Relaxed structures from a DFT study of F on Te's site in CdTe (F-43m)

They can include metastable forms and reference structures, such as a clean host or a free molecule. Learned potentials proposed many of the starting structures, and made any amorphous part.

A periodic cell (Cd128FTe127, charge +1), relaxed in HSE06:
256
Lattice="-13.1276 13.1276 13.1276 13.1276 -13.1276 13.1276 13.1276 13.1276 -13.1276" pbc="T T T"
Cd 13.128 9.846 -9.833
Cd 9.832 13.12 -9.824
Te 14.763 8.201 -8.194
Te 11.483 11.482 -8.194
Te 8.194 14.77 -8.196
Cd 13.117 6.559 -6.56
Cd 9.841 9.835 -6.56
Te 11.463 8.182 -4.916
Te 8.198 11.482 -4.925
Cd 19.682 3.28 -3.28
Cd 9.807 6.526 -3.294
Cd 3.285 6.574 -3.271
Cd 16.407 6.556 -3.292
Cd 6.558 9.844 -3.284
Cd 13.117 9.836 -3.297
Cd 9.837 13.126 -3.292
Cd 6.561 16.4 -3.28
Te 14.761 8.196 -1.655
Te 11.478 11.48 -1.655
Te 21.327 1.648 -1.632
Te 4.911 4.903 -1.648
Te 11.472 4.912 -1.649
Te 18.046 4.923 -1.641
Te 1.641 8.205 -1.634
Te 8.193 8.19 -1.649
Te 4.915 11.483 -1.645
Te 1.64 14.768 -1.634
Te 8.205 14.765 -1.641
Te 4.929 18.045 -1.632
Te 1.684 21.341 -1.624
Cd 6.551 -0.002 0.001
Cd 13.126 0.004 0.007
Cd 19.691 -0.004 0.009
Cd 3.28 3.269 0.001
Cd 9.83 3.276 -0.006
Cd 16.411 3.267 -0.012
Cd 6.558 6.549 -0.006
Cd 0.004 6.564 0.009
Cd 13.116 6.557 -0.021
Cd 3.285 9.844 0.007
Cd 9.839 9.834 -0.021
Cd -0.005 13.129 0.007
Cd 6.549 13.13 -0.012
Cd 3.277 16.409 0.009
Cd 0.001 19.704 0.001
Cd -0.026 0.026 0.064
Te 8.197 -1.638 1.641
Te 14.768 -1.641 1.64
Te 21.339 -1.644 1.642
Te 4.918 1.637 1.645
Te 11.478 1.647 1.642
Te 18.049 1.64 1.643
Te 1.643 4.916 1.642
Te 8.204 4.923 1.643
Te 14.752 4.906 1.619
Te -1.641 8.206 1.643
Te 4.929 8.197 1.642
Te 11.481 8.199 1.632
Te 1.64 11.487 1.641
Te 8.188 11.471 1.619
Te 4.922 14.767 1.643
Te 1.638 18.058 1.642
Te -1.638 21.336 1.645
Te 1.641 -1.641 1.652
Te -1.661 1.661 1.683
Cd 16.409 6.524 3.234
Cd 13.145 9.863 3.206
Cd 9.805 13.127 3.234
Cd 6.576 -3.275 3.303
Cd 13.128 -3.278 3.281
Cd 3.281 -0.001 3.295
Cd 9.841 0.004 3.283
Cd 16.409 -0.004 3.281
Cd 0.007 3.294 3.304
Cd 6.563 3.282 3.285
Cd 13.119 3.283 3.289
Cd 19.691 3.279 3.28
Cd -3.28 6.563 3.28
Cd 3.285 6.56 3.283
Cd 9.843 6.561 3.286
Cd 0.003 9.846 3.281
Cd 6.565 9.838 3.289
Cd -3.284 13.135 3.289
Cd 3.278 13.127 3.281
Cd -0.005 16.414 3.283
Cd 6.561 16.41 3.28
Cd -3.282 19.691 3.285
Cd 3.274 19.678 3.304
Te 8.215 -4.925 4.932
Te 4.926 -1.636 4.934
Te 11.485 -1.639 4.919
Te 18.051 -1.643 4.919
Te 1.645 1.644 4.934
Te 14.765 1.64 4.919
Te 8.21 1.652 4.928
Te -1.644 4.933 4.932
Te 4.933 4.929 4.928
Te 11.497 4.944 4.938
Te 18.047 4.928 4.92
Te 1.643 8.204 4.919
Te 8.226 8.215 4.938
Te 14.729 8.174 4.879
Te 11.455 11.448 4.879
Te -1.641 11.49 4.919
Te 4.922 11.484 4.919
Te 1.638 14.77 4.919
Te 8.21 14.766 4.92
Te -1.652 18.044 4.928
Te 4.925 18.04 4.932
Te -4.929 21.321 4.928
Cd 6.553 -6.554 6.56
Cd 13.123 -6.552 6.553
Cd 3.28 -3.28 6.566
Cd 9.853 -3.278 6.567
Cd 16.412 -3.281 6.563
Cd 0.001 -0.002 6.566
Cd 6.568 0.01 6.568
Cd 13.125 -0.001 6.563
Cd 19.684 -0.004 6.567
Cd -3.273 3.272 6.56
Cd 3.292 3.286 6.568
Cd 9.847 3.294 6.57
Cd 16.414 3.27 6.553
Cd -6.526 6.525 6.562
Cd 0.004 6.571 6.567
Cd 6.576 6.565 6.57
Cd 13.111 6.564 6.618
Cd -3.27 9.841 6.553
Cd 3.281 9.843 6.562
Cd 9.845 9.829 6.618
Cd -6.565 13.145 6.618
Cd 0 13.13 6.563
Cd 6.551 13.132 6.553
Cd -3.295 16.408 6.57
Cd 3.277 16.402 6.567
Cd -6.566 19.679 6.57
Te 8.189 -8.189 8.216
Te 14.767 -8.191 8.204
Te 4.919 -4.92 8.207
Te 11.491 -4.922 8.207
Te 18.048 -4.927 8.202
Te 1.64 -1.641 8.208
Te 8.21 -1.636 8.202
Te 14.768 -1.641 8.2
Te -1.639 1.638 8.207
Te 11.488 1.645 8.202
Te 18.045 1.64 8.207
Te 4.945 1.664 8.212
Te -4.908 4.907 8.216
Te 1.645 4.929 8.202
Te 14.769 4.908 8.203
Te 8.263 4.981 8.218
Te -8.166 8.165 8.248
Te -1.641 8.21 8.207
Te 4.927 8.207 8.202
Te -4.909 11.485 8.203
Te 1.641 11.487 8.2
Te 8.19 11.488 8.203
Te -1.646 14.766 8.202
Te 4.921 14.763 8.207
Te -4.982 17.992 8.219
Te 1.636 18.044 8.202
Te 11.636 8.354 8.255
Cd 9.848 -6.555 9.848
Cd 6.571 -3.28 9.836
Cd 13.136 -3.28 9.847
Cd 3.292 0.01 9.83
Cd 9.85 0.002 9.843
Cd 16.401 -0.001 9.847
Cd 0.001 3.29 9.835
Cd 6.601 3.32 9.834
Cd -3.273 6.566 9.847
Cd 3.284 6.569 9.843
Cd 9.933 6.651 9.831
Cd 0.001 9.854 9.846
Cd 3.28 13.119 9.847
Cd -6.652 16.322 9.831
Cd -0.003 16.404 9.843
Cd 13.149 -9.804 9.865
Cd 13.123 3.272 9.856
Cd 16.387 6.522 9.864
Cd 6.554 9.841 9.856
Cd -6.523 9.867 9.864
Cd 13.298 10.016 9.949
Cd -3.273 13.131 9.856
Cd 9.803 13.106 9.864
Te 14.725 -11.496 11.504
Te 11.48 -8.2 11.495
Te 8.204 -4.919 11.487
Te 4.931 -1.634 11.473
Te 11.493 -1.637 11.482
Te 1.648 1.65 11.473
Te 8.216 1.656 11.478
Te -1.638 4.922 11.486
Te 4.937 4.934 11.478
Te 11.498 4.943 11.479
Te -4.918 8.198 11.495
Te 1.644 8.212 11.482
Te 8.225 8.216 11.479
Te -8.214 11.443 11.504
Te -1.641 11.487 11.493
Te 4.922 11.486 11.494
Te 11.496 11.53 11.504
Te -4.944 14.757 11.479
Te 1.637 14.761 11.482
Cd 9.844 -9.845 13.139
Cd 6.567 -6.568 13.12
Cd 3.3 -3.3 13.084
Cd 9.86 -3.284 13.116
Cd -0.019 0.018 13.085
Cd 6.57 0.011 13.107
Cd -3.286 3.285 13.12
Cd 3.293 3.289 13.107
Cd 9.851 3.297 13.122
Cd -6.563 6.562 13.139
Cd -0.003 6.578 13.116
Cd 6.578 6.57 13.121
Cd -3.282 9.85 13.137
Cd 3.283 9.841 13.135
Cd 9.858 9.848 13.128
Cd -9.82 9.819 13.191
Te 1.64 -1.641 14.707
Te 8.221 -1.625 14.746
Te 1.656 4.939 14.746
Te 8.2 -8.201 14.771
Te 4.921 -4.922 14.762
Te -1.64 1.64 14.763
Te 4.928 1.646 14.759
Te 11.48 1.649 14.769
Te -4.919 4.919 14.771
Te 8.204 4.923 14.771
Te -8.185 8.185 14.811
Te -1.64 8.205 14.77
Te 4.93 8.198 14.769
Cd 3.264 -0.018 16.334
Cd 6.603 -3.281 16.362
Cd 0 3.322 16.361
Cd 6.565 3.284 16.414
Cd -3.283 6.566 16.408
Cd 3.289 6.563 16.417
Cd 6.568 9.841 16.41
Te 8.198 -4.92 18.047
Te 4.953 -1.602 18.007
Te 1.679 1.672 18.007
Te -1.638 4.917 18.047
Te 1.644 8.206 18.046
Te 8.183 1.631 18.065
Te 4.912 4.901 18.065
Cd 3.654 -3.655 19.325
Cd -0.374 0.373 19.325
Cd -3.321 3.321 19.69
Cd 3.298 3.282 19.746
Te 4.773 1.491 21.384
Te -1.681 1.68 21.376
F 1.641 -1.641 22.298
Cd 3.111 -0.171 23.076

A periodic cell (Cd128FTe127, charge -1), relaxed in HSE06:
256
Lattice="-13.1276 13.1276 13.1276 13.1276 -13.1276 13.1276 13.1276 13.1276 -13.1276" pbc="T T T"
Te 11.502 11.485 -8.224
Cd 6.58 6.595 -6.574
Cd 16.398 9.839 -6.573
Cd 9.866 9.853 -6.573
Cd 6.573 13.12 -6.575
Cd 9.844 16.402 -6.569
Te 8.21 4.944 -4.928
Te 4.933 8.224 -4.923
Te 11.497 8.206 -4.925
Te 18.039 8.206 -4.921
Te 8.22 11.486 -4.925
Te 4.927 14.749 -4.928
Te 8.198 18.033 -4.926
Cd 6.565 3.303 -3.289
Cd 13.12 3.282 -3.281
Cd 3.282 6.588 -3.282
Cd 9.855 6.572 -3.276
Cd 16.413 6.553 -3.272
Cd 13.138 9.839 -3.273
Cd 6.578 9.854 -3.273
Cd 3.292 13.117 -3.272
Cd 9.866 13.116 -3.275
Cd 6.575 16.38 -3.28
Cd 3.317 19.681 -3.247
Te 4.922 4.942 -1.642
Te 11.484 4.923 -1.631
Te 18.065 4.915 -1.634
Te 1.64 8.224 -1.631
Te 8.22 8.216 -1.627
Te 14.77 8.193 -1.628
Te 4.946 11.492 -1.617
Te 11.505 11.483 -1.625
Te 1.635 14.748 -1.636
Te 8.223 14.749 -1.629
Te 4.938 18.001 -1.626
Cd 3.243 22.95 -0.074
Cd 3.275 3.303 0.001
Cd 9.829 3.27 -0.007
Cd 16.414 3.274 0.002
Cd 22.973 3.278 0
Cd -0.011 6.595 0.016
Cd 6.567 6.573 0.003
Cd 13.125 6.56 0.027
Cd 19.676 6.576 0.03
Cd 9.866 9.847 0.029
Cd 16.395 9.84 0.032
Cd 3.29 9.854 0.015
Cd -0.011 13.119 0.01
Cd 6.606 13.112 0.042
Cd 3.284 16.38 0.011
Cd 9.853 16.397 0.016
Cd 6.556 19.681 -0.008
Te 4.91 1.636 1.617
Te 11.474 1.621 1.623
Te 18.068 1.622 1.626
Te 24.632 1.614 1.599
Te 1.636 4.944 1.646
Te 8.202 4.922 1.639
Te 14.772 4.906 1.648
Te 21.328 4.917 1.644
Te 1.637 18.032 1.635
Te 4.906 21.342 1.606
Te 1.637 24.612 1.603
Te -1.661 8.22 1.664
Te 4.937 8.216 1.656
Te 11.503 8.214 1.676
Te 18.034 8.207 1.679
Te 1.639 11.485 1.657
Te 8.267 11.499 1.703
Te 4.935 14.749 1.659
Cd 9.803 -0.016 3.239
Cd 22.983 -0.012 3.246
Cd 3.261 -0.006 3.253
Cd 16.42 -0.008 3.272
Cd -0.009 3.27 3.256
Cd 6.556 3.27 3.265
Cd 13.125 3.252 3.27
Cd 19.687 3.272 3.286
Cd 3.287 6.572 3.291
Cd 9.853 6.553 3.29
Cd 16.384 6.566 3.32
Cd 6.593 9.846 3.302
Cd -0.01 9.853 3.303
Cd 3.289 13.116 3.303
Cd -0.005 16.401 3.281
Cd 6.58 16.398 3.289
Cd 3.284 19.688 3.255
Cd 0.014 22.967 3.25
Cd 13.166 9.822 3.356
Cd 9.95 13.099 3.386
Te 8.189 -4.911 4.909
Te 14.769 -4.904 4.913
Te 18.084 -1.654 4.889
Te 4.904 -1.645 4.907
Te 11.463 -1.636 4.899
Te 1.64 1.644 4.911
Te 8.186 1.621 4.91
Te 14.773 1.621 4.918
Te 21.347 1.622 4.905
Te -1.648 4.915 4.908
Te 4.932 4.923 4.92
Te 11.471 4.873 4.908
Te 18.047 4.9 4.926
Te 1.639 8.206 4.933
Te 8.239 8.214 4.94
Te -1.661 11.485 4.939
Te 4.939 11.483 4.941
Te 1.64 14.765 4.93
Te 8.228 14.763 4.935
Te -1.656 18.043 4.916
Te 4.925 18.05 4.913
Te -4.9 21.348 4.903
Te 1.639 21.32 4.91
Te 14.79 8.198 4.98
Te 11.633 11.525 5.069
Cd 16.424 -3.267 6.549
Cd 13.092 6.553 6.529
Cd 6.554 -6.555 6.558
Cd 13.127 -6.54 6.563
Cd 9.83 -3.273 6.555
Cd 0.004 -0.001 6.555
Cd 6.543 -0.011 6.556
Cd 13.117 -0.01 6.554
Cd 3.283 3.282 6.557
Cd 9.834 3.252 6.562
Cd 16.394 3.281 6.578
Cd -0.011 6.553 6.56
Cd 6.59 6.56 6.562
Cd 19.653 6.566 6.588
Cd -3.314 9.84 6.578
Cd 3.291 9.839 6.575
Cd 9.92 9.823 6.603
Cd -0.01 13.126 6.568
Cd 6.592 13.121 6.585
Cd -3.308 16.397 6.556
Cd 3.288 16.41 6.563
Cd -0.004 19.68 6.554
Cd 15.751 9.904 7.222
Te 8.199 -8.183 8.209
Te 14.768 -8.174 8.205
Te 11.476 -4.904 8.205
Te 1.641 -1.642 8.204
Te 8.189 -1.642 8.206
Te 14.768 -1.644 8.205
Te -1.635 1.638 8.203
Te 4.915 1.637 8.206
Te 11.482 1.621 8.21
Te 1.641 4.92 8.205
Te 8.211 4.905 8.208
Te 14.768 4.926 8.205
Te -1.654 8.193 8.203
Te 4.935 8.193 8.207
Te 11.541 8.196 8.227
Te 17.993 8.198 8.182
Te -4.961 11.484 8.201
Te 1.641 11.485 8.205
Te 8.242 11.484 8.208
Te -1.653 14.772 8.204
Te 4.934 14.772 8.205
Te 1.64 18.047 8.205
Cd 13.774 9.905 9.2
Cd 13.142 3.28 9.831
Cd -3.309 6.56 9.847
Cd 3.292 6.553 9.849
Cd 9.882 6.565 9.821
Cd -6.639 9.822 9.807
Cd -0.01 9.839 9.835
Cd 6.595 9.84 9.831
Cd -3.311 13.121 9.825
Cd 3.29 13.126 9.841
Cd 13.111 -9.791 9.862
Cd 9.829 -6.533 9.856
Cd 6.543 -3.275 9.855
Cd 13.112 -3.267 9.86
Cd 3.277 -0.001 9.854
Cd 9.835 -0.008 9.856
Cd -0.002 3.282 9.852
Cd 6.565 3.274 9.851
Cd 9.937 13.053 9.895
Cd 6.589 16.397 9.854
Te 11.746 11.349 11.227
Te -8.352 11.525 11.34
Te 14.746 8.196 11.432
Te 14.724 -11.435 11.509
Te 11.467 -8.162 11.506
Te 8.181 -4.907 11.506
Te 11.452 -1.654 11.52
Te 4.906 -1.643 11.506
Te 1.641 1.644 11.498
Te 8.189 1.622 11.504
Te -1.651 4.923 11.489
Te 4.929 4.915 11.501
Te 11.489 4.9 11.484
Te -4.958 8.214 11.47
Te 1.642 8.206 11.476
Te 8.242 8.207 11.47
Te -1.657 11.483 11.468
Te 4.942 11.485 11.47
Te 8.246 14.742 11.469
Te -4.946 14.763 11.475
Te 1.642 14.765 11.48
Cd 10.018 9.885 12.955
Cd -6.668 13.099 13.023
Cd 13.078 13.053 13.037
Cd 9.849 3.271 13.124
Cd -0.006 6.572 13.118
Cd 6.593 6.576 13.112
Cd 13.151 6.565 13.091
Cd -3.312 9.846 13.107
Cd 3.291 9.853 13.107
Cd -0.008 13.116 13.107
Cd 6.599 13.115 13.117
Cd 9.783 -3.264 13.19
Cd 0.021 -0.007 13.156
Cd 6.553 -0.013 13.163
Cd 3.29 3.27 13.153
Te 4.942 8.22 14.746
Te 11.503 8.207 14.731
Te -4.985 11.499 14.706
Te 8.298 11.453 14.675
Te 1.644 -1.644 14.806
Te -1.629 1.636 14.792
Te 4.905 1.614 14.81
Te 11.469 1.622 14.784
Te -4.921 4.921 14.771
Te 1.645 4.944 14.763
Te 8.208 4.917 14.765
Te -1.655 8.216 14.753
Te 1.642 11.485 14.753
Te 8.111 -1.674 14.862
Cd 6.626 9.864 16.347
Cd 9.815 -6.551 16.425
Cd 9.81 -0.013 16.42
Cd 0.007 3.303 16.408
Cd 6.563 3.278 16.409
Cd -3.286 6.573 16.406
Cd 3.292 6.594 16.393
Cd 9.86 6.576 16.38
Cd -6.584 9.846 16.38
Cd -0.009 9.854 16.395
Cd 3.332 -0.076 16.501
Cd 6.39 -3.241 16.583
Te 1.685 1.692 18.027
Te 4.942 4.966 18.031
Te 8.166 -4.921 18.067
Te 8.163 1.614 18.068
Te -1.64 4.942 18.051
Te 4.661 -1.78 18.311
Cd 6.472 -0.076 19.64
Cd -3.284 3.303 19.698
Cd 3.297 3.336 19.675
Cd 0.121 0.169 19.812
F 1.642 -0.32 21.331
Te 4.946 1.692 21.288
Te -1.664 1.692 21.376
Cd 3.161 0.169 22.852

A periodic cell (Cd128FTe127, charge +1), relaxed in DD-r2SCAN (13.3% exact exchange):
256
Lattice="-13.0834 13.0834 13.0834 13.0834 -13.0834 13.0834 13.0834 13.0834 -13.0834" pbc="T T T"
Cd 13.084 9.814 -9.796
Cd 9.799 13.076 -9.787
Te 14.714 8.173 -8.163
Te 11.444 11.443 -8.163
Te 8.165 14.722 -8.165
Cd 13.073 6.537 -6.535
Cd 9.807 9.802 -6.535
Te 11.423 8.152 -4.896
Te 8.17 11.443 -4.906
Te 4.901 14.718 -4.9
Cd 19.616 3.269 -3.266
Cd 9.771 6.501 -3.282
Cd 16.352 6.533 -3.279
Cd 3.274 6.552 -3.258
Cd 6.536 9.811 -3.271
Cd 13.072 9.801 -3.285
Cd 9.803 13.082 -3.279
Cd 6.539 16.345 -3.265
Cd 3.246 19.582 -3.246
Te 21.255 1.643 -1.623
Te 4.893 4.885 -1.641
Te 11.431 4.894 -1.642
Te 17.985 4.907 -1.632
Te 1.635 8.177 -1.625
Te 8.164 8.161 -1.642
Te 14.711 8.168 -1.648
Te 4.899 11.444 -1.637
Te 11.438 11.441 -1.648
Te 1.635 14.719 -1.625
Te 8.177 14.715 -1.631
Te 4.913 17.984 -1.622
Te 1.677 21.277 -1.621
Cd 13.081 0.004 0.01
Cd 19.624 -0.004 0.013
Cd 3.266 3.253 -0.001
Cd 9.795 3.264 -0.005
Cd 16.356 3.257 -0.008
Cd 0.003 6.542 0.013
Cd 6.534 6.525 -0.005
Cd 13.071 6.534 -0.02
Cd 3.274 9.811 0.01
Cd 9.804 9.8 -0.02
Cd -0.005 13.085 0.01
Cd 6.527 13.085 -0.008
Cd 3.267 16.353 0.013
Cd 0.004 19.643 -0.001
Cd -0.026 0.026 0.066
Te 1.635 -1.635 1.65
Te 8.166 -1.632 1.636
Te 14.718 -1.635 1.638
Te 21.27 -1.638 1.636
Te 4.901 1.631 1.642
Te 11.438 1.641 1.638
Te 17.988 1.636 1.641
Te 1.638 4.896 1.637
Te 8.175 4.905 1.639
Te 14.702 4.891 1.616
Te -1.637 8.178 1.641
Te 4.912 8.168 1.638
Te 11.441 8.17 1.627
Te 1.634 11.448 1.638
Te 8.161 11.431 1.616
Te 4.907 14.717 1.641
Te 1.632 18 1.636
Te -1.631 21.266 1.642
Te -1.656 1.655 1.681
Cd 16.35 6.505 3.229
Cd 13.1 9.829 3.194
Cd 9.776 13.079 3.229
Cd 6.555 -3.263 3.296
Cd 13.083 -3.267 3.273
Cd 19.631 -3.274 3.273
Cd 3.269 -0.001 3.287
Cd 9.806 0.003 3.273
Cd 16.353 -0.004 3.273
Cd 0.006 3.285 3.296
Cd 6.54 3.27 3.276
Cd 13.075 3.272 3.28
Cd 19.623 3.271 3.274
Cd -3.272 6.543 3.274
Cd 3.273 6.536 3.273
Cd 9.809 6.538 3.276
Cd 0.003 9.813 3.273
Cd 6.542 9.804 3.28
Cd -3.272 13.092 3.28
Cd 3.266 13.083 3.273
Cd -0.003 16.361 3.273
Cd 6.541 16.353 3.274
Cd -3.27 19.627 3.275
Cd 3.263 19.611 3.296
Te 8.188 -4.909 4.918
Te 14.722 -4.905 4.904
Te 4.909 -1.63 4.921
Te 11.446 -1.633 4.904
Te 17.991 -1.638 4.904
Te 1.639 1.639 4.921
Te 8.182 1.646 4.914
Te 14.715 1.634 4.904
Te -1.64 4.918 4.918
Te 4.916 4.912 4.914
Te 11.456 4.927 4.922
Te 17.984 4.915 4.908
Te 14.675 8.15 4.869
Te 1.637 8.175 4.904
Te 8.197 8.186 4.922
Te 4.905 11.444 4.904
Te 11.42 11.405 4.869
Te -1.636 11.452 4.904
Te 1.632 14.721 4.904
Te 8.186 14.714 4.908
Te -1.646 17.985 4.914
Te 4.909 17.978 4.918
Te -4.912 21.25 4.914
Cd 6.533 -6.534 6.541
Cd 13.078 -6.529 6.534
Cd 3.269 -3.269 6.547
Cd 9.82 -3.266 6.548
Cd 16.356 -3.27 6.542
Cd 0.001 -0.001 6.547
Cd 6.546 0.011 6.549
Cd 13.08 -0.001 6.542
Cd 19.616 -0.004 6.548
Cd -3.264 3.263 6.541
Cd 3.28 3.276 6.549
Cd 16.358 3.258 6.534
Cd -6.51 6.509 6.547
Cd 0.003 6.55 6.548
Cd -3.26 9.808 6.533
Cd 3.269 9.81 6.542
Cd 0 13.086 6.542
Cd 6.529 13.088 6.534
Cd 3.266 16.346 6.548
Cd 9.813 3.282 6.55
Cd 6.553 6.543 6.551
Cd 13.064 6.539 6.598
Cd 9.809 9.793 6.598
Cd -6.54 13.103 6.598
Cd -3.283 16.353 6.55
Cd -6.543 19.614 6.55
Te 8.164 -8.164 8.191
Te 14.717 -8.162 8.178
Te 4.904 -4.905 8.182
Te 11.453 -4.906 8.183
Te 17.987 -4.91 8.177
Te 1.635 -1.635 8.183
Te 8.183 -1.63 8.177
Te 14.718 -1.636 8.174
Te -1.635 1.634 8.182
Te 11.45 1.639 8.177
Te 4.93 1.661 8.188
Te -4.894 4.893 8.191
Te 1.639 4.913 8.177
Te 14.72 4.891 8.179
Te 8.239 4.968 8.193
Te -8.145 8.144 8.23
Te -1.636 8.183 8.183
Te 4.91 8.179 8.177
Te 11.6 8.33 8.228
Te -4.893 11.447 8.178
Te 1.635 11.448 8.174
Te 8.162 11.449 8.178
Te -1.64 14.717 8.176
Te 4.905 14.713 8.183
Te -4.969 17.928 8.193
Te 1.63 17.983 8.177
Cd 13.107 -9.77 9.838
Cd 9.814 -6.533 9.818
Cd 6.55 -3.269 9.805
Cd 13.092 -3.27 9.816
Cd 3.281 0.011 9.799
Cd 9.818 0.002 9.813
Cd 16.345 -0.002 9.816
Cd 0 3.279 9.805
Cd 6.582 3.312 9.802
Cd 13.079 3.26 9.826
Cd -3.263 6.544 9.818
Cd 3.272 6.547 9.813
Cd 9.904 6.634 9.799
Cd -6.5 9.837 9.838
Cd 0.001 9.821 9.816
Cd 6.531 9.809 9.826
Cd -3.261 13.087 9.825
Cd 3.269 13.074 9.816
Cd 9.769 13.059 9.837
Cd -6.634 16.262 9.799
Cd -0.003 16.349 9.813
Cd 13.262 9.992 9.898
Te 4.915 -1.628 11.436
Te 11.454 -1.632 11.446
Te 1.642 1.645 11.436
Te 8.189 1.652 11.441
Te 4.921 4.918 11.441
Te 11.461 4.928 11.442
Te 1.638 8.184 11.446
Te 8.199 8.19 11.442
Te -4.929 14.706 11.442
Te 1.631 14.712 11.446
Te 14.677 -11.464 11.462
Te 11.44 -8.172 11.461
Te 8.175 -4.902 11.452
Te -1.633 4.905 11.452
Te -4.902 8.17 11.461
Te -8.194 11.407 11.462
Te -1.636 11.448 11.458
Te 4.906 11.448 11.459
Te 11.464 11.49 11.462
Cd 3.289 -3.289 13.041
Cd -0.019 0.018 13.041
Cd 9.81 -9.811 13.099
Cd 6.543 -6.544 13.08
Cd 9.826 -3.273 13.075
Cd 6.549 0.012 13.064
Cd -3.273 3.273 13.081
Cd 3.282 3.279 13.064
Cd 9.819 3.288 13.078
Cd -6.541 6.54 13.099
Cd 6.558 6.549 13.078
Cd -0.003 6.556 13.075
Cd -3.271 9.816 13.097
Cd 3.272 9.809 13.093
Cd 9.83 9.817 13.083
Cd -6.56 13.08 13.083
Cd -9.787 9.787 13.15
Te 8.171 -8.172 14.725
Te 4.902 -4.903 14.718
Te 1.635 -1.636 14.657
Te 8.192 -1.619 14.7
Te -1.633 1.632 14.718
Te 4.912 1.642 14.71
Te 11.441 1.645 14.722
Te -4.902 4.901 14.725
Te 1.651 4.922 14.7
Te 8.178 4.908 14.723
Te -1.635 8.176 14.725
Te 4.915 8.171 14.721
Te -8.158 8.158 14.765
Cd 6.577 -3.267 16.312
Cd 3.253 -0.017 16.278
Cd 0.003 3.307 16.312
Cd 6.544 3.274 16.359
Cd -3.27 6.542 16.357
Cd 3.279 6.541 16.363
Te 8.167 -4.901 17.991
Te 4.933 -1.592 17.952
Te 8.156 1.627 18.006
Te 1.678 1.663 17.952
Te -1.631 4.897 17.991
Te 4.897 4.886 18.006
Cd 3.638 -3.639 19.267
Cd -0.368 0.368 19.267
Cd -3.304 3.303 19.63
Cd 3.29 3.274 19.681
Te 4.753 1.483 21.312
Te -1.669 1.668 21.313
F 1.635 -1.635 22.196
Cd 3.091 -0.179 22.981
